Simulation summary

chalcopyrite CuInSe2 (I-42d) by PET-OMAD-S (machine-learned potential) -> K0 60 GPa [experimental value: bulk modulus 53.6 GPa (chalcopyrite)]
cubic barium stannate (Pm-3m) by PW91 (remark: doubtful) -> hole effective mass (harmonic mean over directions) 1.003 mₑ
rock-salt scandium monosulfide, +2.25% uniaxial strain along [110] by PET-MAD-S 1.6 (machine-learned potential) -> E_strained − E_unstrained 3.372 meV/atom, uniaxial stress σ (positive in tension) 2.621 GPa
Ti3AlB (Pm-3m) by PBEsol -> N(E) within ~0.2 eV of EF 0.594 states/eV per atom, Hill shear modulus 104.6 GPa, aggregate Young's modulus Y (VRH) 250.1 GPa, elastic modulus C11 328.1 GPa, elastic modulus C12 41.46 GPa, elastic modulus C44 84.55 GPa